DFT results

| Compound | Symmetry | Theory | Remark | Result |
|---|---|---|---|---|
| magnesium rhodium aluminum silicide (Mg2Rh4AlSi) | P4/mmm | r²SCAN | - | plasma frequency 4.81 eV; rms Fermi velocity 8.19 ×10⁵ m/s; resistivity times mean free path 19.1 ×10⁻¹⁶ Ω m²; lowest plasma frequency 4.62 eV; highest plasma frequency 4.91 eV; resistivity times mean free path along best axis 18.5 ×10⁻¹⁶ Ω m² |
| Sr-Y-Zn compound SrYZn4 | P6/mmm | r²SCAN | - | absorption of a small sphere in water (400 to 700 nm) 24 μm²/μm³; absorption of a small sphere in water (700 to 1350 nm) 5.2 μm²/μm³ |
| CsCl-type GdCd | Pm-3m | r²SCAN | metallic, and in good metals electrons carry most of the heat | bulk over shear modulus 2.27; longitudinal sound speed 3.29 km/s; transverse sound speed 1.73 km/s; mean sound speed 1.93 km/s; Debye temperature 193 K; minimum lattice thermal conductivity 0.42 W/(m K) |
| ordered FrI0.25Br0.75 | Cmmm | r2SCAN + spin-orbit coupling | - | valence spin splitting 0.00 meV; valence spin splitting coefficient α 0.00 eV Å; conduction spin splitting 0.00 meV; conduction spin splitting coefficient α 0.00 eV Å |
| lithium platinum titanium oxide (Li4PtTiO6) | C2 | r²SCAN | - | nearest neighbours (Ti–O) 1.97 Å; nearest neighbours (Pt–O) 2.03 Å; nearest neighbours (Li–O) 2.06 Å |
| Ir2NbGa | I4/mmm | r²SCAN | - | reflectance (450 nm) 54 %; reflectance (550 nm) 52 %; reflectance (633 nm) 52 %; reflectance (650 nm) 53 % |
| Mg-Rh-Ag compound Mg5RhAg | P4/mmm | r²SCAN | - | volume 19.6 Å³ per atom |
| Mg-Zr-Bi compound MgZrBi | P4/nmm | r²SCAN | - | states at Fermi level with spin-orbit coupling 0.26 per eV per atom |
| calcium cobalt copper germanide (Ca2CoCu3Ge4) | P-4m2 | r²SCAN | - | states at the Fermi level per eV per atom of its element (Ca 3d) 0.28; states at the Fermi level per eV per atom of its element (Co 3d) 0.84; states at the Fermi level per eV per atom of its element (Cu 3d) 0.10; states at the Fermi level per eV per atom of its element (Ge 4s) 0.044; states at the Fermi level per eV per atom of its element (Ge 4p) 0.36 |
| calcium nickel oxide (Ca2NiO4) | I4/mmm | r2SCAN+U | - | site moments (Ni) 0.70 μB |
| Mg-Pt-Zn compound MgPtZn4 | P6/mmm | r²SCAN | - | mean Bader basin volume (Mg) 5.5 Å³; mean Bader basin volume (Pt) 22.8 Å³; mean Bader basin volume (Zn) 14.9 Å³ |
| Mn-Fe-Pt compound MnFePt6 | P4/mmm | r²SCAN | - | unscreened plasma energy of free electrons 5.73 eV; least unscreened plasma energy over polarisations 5.58 eV; plasmonic quality −ε1/ε2 at 633 nm 0.31; sunlight absorbed by an opaque piece 33 %; daylight through a 10 nm film 15 %; width of hyperbolic range 0.00 eV |
| RbLaGeSe4 | P2_1 | r2SCAN+rVV10 | - | mean Bader basin volume (Rb) 29.1 Å³; mean Bader basin volume (La) 22.1 Å³; mean Bader basin volume (Ge) 14.8 Å³; mean Bader basin volume (Se) 36.9 Å³ |
| Nb3VC2P2 | P3m1 | r²SCAN | - | plasma frequency 4.44 eV; rms Fermi velocity 5.13 ×10⁵ m/s; resistivity times mean free path 13.5 ×10⁻¹⁶ Ω m²; lowest plasma frequency 4.39 eV; highest plasma frequency 4.47 eV; resistivity times mean free path along best axis 13.1 ×10⁻¹⁶ Ω m² |
| C18H38Cl4CrO4Zn2 | P-1 | r2SCAN+rVV10 | - | electrons per atom (filled shells, Cr 3d) 4.4; band centre from the valence band top (filled shells, Cr 3d) -1.84 eV; electrons per atom (filled shells, Zn 3d) 10; band centre from the valence band top (filled shells, Zn 3d) -6.98 eV; electrons per atom (filled shells, H 1s) 0.6; band centre from the valence band top (filled shells, H 1s) -6.63 eV |
| Sr2RhTaO6 | I4/m | r²SCAN | - | field gradient Vzz (Ta) 1.94 ×10²¹ V/m²; field gradient's asymmetry (Ta) 0.00; quadrupole coupling size (Ta) 148 MHz; highest NQR line (Ta) 31.8 MHz |
| Sm-Cu-Sn compound SmCuSn | P6_3/mmc | r²SCAN | - | bulk modulus 78 GPa |
| SrMg3GeN4 | Cm | r²SCAN | - | energy above hull 66 meV/atom; cohesive energy 4.16 eV/atom; density 4.07 g/cm³ |
| Sc-Pd-In compound ScPdIn2 | Cmcm | r²SCAN | - | interband ε2 (3 eV) 15; interband ε2 (5 eV) 7.5 |
| C15H12BrClN2O3 | Cc | r2SCAN+rVV10 shifted to the HSE06 gap | - | onset of direct absorption at 1 per μm 3.27 eV; theoretical onset above band gap 0.00 eV; onset of direct absorption at 10 per μm 3.29 eV; direct absorption at 589 nm 0.00 per μm; efficiency of an ideal solar cell 0.5 μm thick by direct absorption 2.5 % |
| manganese carbonate | P2/c | r2SCAN+U | - | field gradient Vzz (Mn) 2.38 ×10²¹ V/m²; field gradient's asymmetry (Mn) 0.86; quadrupole coupling size (Mn) 19.0 MHz; highest NQR line (Mn) 5.15 MHz; field gradient Vzz (C) 2.93 ×10²¹ V/m²; field gradient's asymmetry (C) 0.03 |
| C36H34O2 | P-1 | r2SCAN+rVV10 | - | nearest neighbours (C–H) 1.08 Å; nearest neighbours (C–C) 1.34 Å; nearest neighbours (C–O) 1.36 Å |
| ordered RaBr0.5Cl1.5 | P-4m2 | r2SCAN+rVV10 | - | mean electron mass 0.37 electron masses |
| NaIn(CO3)2 | R-3 | r²SCAN | - | mean Bader basin volume (Na) 8.2 Å³; mean Bader basin volume (In) 11.5 Å³; mean Bader basin volume (C) 3.1 Å³; mean Bader basin volume (O) 14.3 Å³ |
| CaY3Zn4 | P4/mmm | r²SCAN | - | interband ε2 (3 eV) 12; interband ε2 (5 eV) 4.5 |
| Rh-Pd-Pt compound RhPd6Pt | P4/mmm | r²SCAN | - | absorption of a small sphere in water (400 to 700 nm) 12 μm²/μm³; absorption of a small sphere in water (700 to 1350 nm) 2.5 μm²/μm³ |
| Ni-Ru compound Ni5Ru | Cmmm | r²SCAN | - | volume 11.2 Å³ per atom |
| lanthanum aluminum iodide (La3Al2I2) | C2/m | r2SCAN+rVV10 | - | elastic constant (C11) 93.6 GPa; elastic constant (C12) 14.9 GPa; elastic constant (C13) 18.6 GPa; elastic constant (C22) 81.9 GPa; elastic constant (C23) 30.9 GPa; elastic constant (C33) 66.1 GPa |
| V6RuRh | Cmmm | r²SCAN | - | reflectance (450 nm) 58 %; reflectance (550 nm) 59 %; reflectance (633 nm) 68 %; reflectance (650 nm) 69 % |
| β-RbNdMo2O8 | - | r²SCAN | - | mean electron mass 3.10 electron masses |
| Ag-Zn-Ga compound AgZn6Ga5 | Pmmm | r²SCAN | - | interband ε2 (0.5 eV) 116; interband ε2 (0.75 eV) 64; interband ε2 (1 eV) 61; interband ε2 (1.25 eV) 64; interband ε2 (1.5 eV) 54; interband ε2 (2 eV) 31 |
| Mg-Rh-In compound Mg2RhIn2 | I4_1/amd | r²SCAN | - | volume 21.1 Å³ per atom |